We ran revPBE on a (100) slab of O6 Pb1 Sr1 Ti1 Zr1 (I-4, #82) (5.7 Å thin film) and found that its ionization energy is 4.6 eV.
We ran DFT (PBEsol) on a (100) slab of Ge2 Si4 W3 (Fmm2, #42) (9.2 Å thin film) and found that its work function is 4.5 eV.
We ran RPBE on a (11-20) slab of C2 Nb1 Ta1 (P-6m2, #187) (7.3 Å thin film) (remark: doubtful: it includes the strain energy of another functional's geometry) and found that its specific surface energy is 2.1 J m-2.
When a (100) slab of Bi1 Cu1 O1 Te1 (P4/nmm, #129) (4.1 Å thin film) is calculated with DFT (PBE), the mean nearest-neighbour distance is 2.285 Å, the z_max − z_min of the slab's atomic positions is 2.485 Å and the minimum nearest-neighbour distance is 2.116 Å.